With r2SCAN+rVV10, we obtain for O6 Sb2 Sn1 (R3, no. 146) (+1.5% uniaxial deformation along [11-20]) an electron effective mass of 1.18 electron masses.

Calculations on PbSiC2 (R3m) with CHGNet 0.3.0+D3(BJ) (machine-learned potential) yield a volume of 13.8 Å³ per atom.

With DFT-PBE, we obtain for MgZn₂O₃ (magnesium zinc oxide) (P3m1, no. 156) (P3m1 configuration, 33% heteroatomic pairs) a density of 4.560 g/cm³, a mean distance to the nearest neighbour of 1.997 Å, a lattice constant a of 3.295 Å and a lattice constant c of 15.73 Å.

Calculations on Nb₂TiVO₈ (niobium titanium vanadium oxide) (Cm, no. 8) with MACE-MPA-0 (machine-learned potential) yield a volume of 13.5 Å³ per atom.

With DFT-PBEsol, we obtain for CdCuO₂ (cadmium copper oxide) (P4/mmm, no. 123) a bulk modulus of 152 GPa.

With DFT-r2SCAN, we obtain for Ge2 Ni2 Pd1 Ru1 Si2 (Pm, no. 6) a density of states within about 0.2 eV of the Fermi level of 0.259 states/eV per atom.

With PBE+U, we obtain for YCu2Lu (Fm-3m) a density of states within about 0.2 eV of the Fermi level of 0.535 states/eV per atom and a mean Fermi velocity of 5.201 10⁵ m/s.

Calculations on Pb₃ZrTi₂O₉ (lead zirconium titanium oxide) (Pm, no. 6) with optB88-vdW (remark: doubtful) yield a hole mass (harmonic mean over directions) of 0.539 m_e.

Calculations on Cr2 F1 H1 (P-4m2, no. 115) (P = 3 GPa) with DFT-r2SCAN (remark: not the ground state) yield a density of states within about 0.2 eV of the Fermi level of 0.709 states/eV per atom, a mean Fermi velocity of 2.019 10⁵ m/s, a spin polarisation near the Fermi level of 59.13 % and a largest spin moment on one atom of 2.751 μB.

Calculations on Al2 As1 P1 (R3m, no. 160) (+1.5% uniaxial deformation along [0001]) with DFT-r2SCAN yield a volume of 21.9 Å³ per atom.

With DFT-PBE, we obtain for Fe₂CoPt intermetallic (R3m, no. 160) a volume of 12.9 Å³ per atom.

Calculations on rutile MoO₂ (P4₂/mnm, no. 136) (P21/c before relaxation) with DFT-PBEsol (remark: doubtful) yield a density of states within about 0.2 eV of the Fermi level of 0.566 states/eV per atom and a spin polarisation near the Fermi level of 29.20 %.

With PBE0@PBE, we obtain for S1 Se3 W2 (Pmn2₁, no. 31) (biaxially strained by -2.25% in the (001) plane) a calculated band gap of 1.99 eV.

With DFT-PBEsol, we obtain for AuCd3 (Pm-3m) (-0.8% biaxial strain in the (001) plane) a density of 11.61 g/cm³, a mean distance to the nearest neighbour of 2.981 Å, a shortest distance from Cd to its first shell of neighbours of 2.981 Å, a longest distance from Cd to its first shell of neighbours of 3.010 Å and a strain normal to the (001) plane of 1.182 %. When unstrained AuCd3 (Cu3P type, P63cm) is measured, the density is 10.88 g/cm³ (X-ray density, X-ray diffraction).

Calculations on Nb1 O1 S1 (Cmmm, no. 65) with DFT (LDA) yield a density of states within about 0.2 eV of the Fermi level of 0.554 states/eV per atom.

Calculations on Mo2 S3 Se5 W2 (P3m1, no. 156) (biaxially strained by -2% in the (0001) plane) with GFN1-xTB (tight binding) yield a volume of 17.9 Å³ per atom.